Calculated properties

the gas-phase dissociative ionization e⁻ + CuCl(py) → CuCl + pyridine⁺ + 2 e⁻, py: pyridine by CCSD(T)//ωB97X-D3(BJ) (remark: not checked against measurements) → thermochemical threshold energy at 0 K 11.35 eV
ordered Mg0.5Zn0.5O (Pmc21), La at the Mg position, ordered structure, atoms exchanged with the bulk elements by r²SCAN with HSE06 band edges (remark: not converged with the cell's size; not checked against measurements) → formation energy with Fermi level in mid gap -1.57 eV, most stable charge with Fermi level in mid gap 1 e
V_Si near the interface of SiO2 on the 4H polytype of SiC, (1-100) face, 4H-SiC, 0.2 Å in from interface 2, bonding 3 C + 1 O by HISS (remark: one site in one model; a broken-symmetry spin state; the same calculation in HSE06 missed its lab check) → effective correlation energy U (charge -2) 0.90 eV
cubic yttrium oxide (Ia-3), Al at the Y position, Y site in a shell of 6 O, mean radius 2.28 Å, charge states 0 and -1 with net moments of 0 μB and 1 μB respectively by HISS + one-dimensional multiphonon theory with HSE06 coupling (remark: such values missed their lab check badly, and real capture can be far faster) → direct multiphonon capture cross-section at 300 K (electron capture at charge 0) 6.8e-16 cm²
cubic zinc-blende ZnO with Y substituted on 8.33% of the cation sites and 4.17% of the cation sites left vacant for charge compensation, no applied stress, one SQS realization with cell contents Zn42Y4O48 by HSE06 on r²SCAN+rVV10 geometries (remark: not checked against measurements) → energy relative to the wurtzite phase 17.9 meV per formula unit
the reaction BH3* → BH2* + H* on Ir(111) precovered with 3.1 acac per nm², 1.61 nm² cell, acac: acetylacetonate by r²SCAN+rVV10//rev-vdW-DF2 (remark: the same calculation in rev-vdW-DF2 missed its lab check on clean surfaces' barriers; the layer has a lower arrangement that the search missed; the search may have missed a lower arrangement of the layer; any barrier to entering the layer is left out; no saddle was found on the path; further bonds break past the saddle; the top lies below the separated reactants or products) → energy of the proposed path's top relative to the gas-phase reactant -2.71 eV
(111) face of silicon with I at a coverage of 0.9 nm⁻² substituting for H in an original termination of one H per outermost atom, recoil ejection of SiI from the surface, recoil: 30.81 eV to whole SiI, direction: outward normal, Si-Si bonds to surface: 3, depth of group's Si below highest atom: 2.49 Å, cell: 1.15 nm², temperature: 0 K, one trajectory by r²SCAN molecular dynamics → gain in potential energy (at 63.31 fs) 8.30 eV, gain in potential energy (at 73 fs) 9.12 eV
Cr at the coincidence interface of Ru(0001) with Ti-terminated TiN(111), one solute atom per 1.01 nm², matched at 16:13 surface cells, rotated by 13.9°, TiN strained by 0.3% and 0.3% by RPBE (remark: the same calculation in r2SCAN missed its lab check; an idealized interface, with no sites tried inside the TiN; the conductor would break within itself first) → Rice-Wang change in the work of separation per solute atom (negative if embrittling) (solute on the TiN fracture surface) 0.91 eV